DFT results

When ZnSiN2 (P3m1) is calculated with DFT (PBE) (remark: without LO-TO splitting), the highest Γ-point phonon frequency is 984 1/cm. We ran DFT (PBE) on a manganese substitutional on molybdenum (Mn_Mo) (site 2 of 2) in Mo3CrN4 (P-6m2) (1 in 12) and found that its density of states N(E) averaged over approximately EF ± 0.4 eV is 0.547 states/eV per atom, its degree of spin polarisation around EF is 1.48 %, its total spin moment per cell is 2.408 μB and its max. atomic spin moment ms is 2.329 μB.